Calculated properties

H2O2-induced Ge–Si bond oxidation with F⁻ participation in aqueous medium for a cluster mimicking SiGe (GeH(SiH3)(OH)-SiH3), 3 additional explicit water molecules, 1 M preassociated etchant, stepwise oxidation by ωB97M-V/SMD//B3LYP-D4 (remark: this method missed its lab check; ωB97M-V's barriers for Ge and SiGe are far above those from measured etch rates) -> contribution of the gas-phase electronic energy to Δ‡G at T = 25 °C 2.5 kJ mol⁻¹, continuum solvation contribution to ΔG‡ at 25 °C 38.2 kJ mol⁻¹, ZPE part of the Gibbs barrier (25 °C) -1.4 kJ mol⁻¹, thermal enthalpy part of the Gibbs energy barrier at 25 °C 1.6 kJ mol⁻¹, entropic contribution (−TΔS‡) to the Gibbs free energy of activation at 25 °C 49.3 kJ mol⁻¹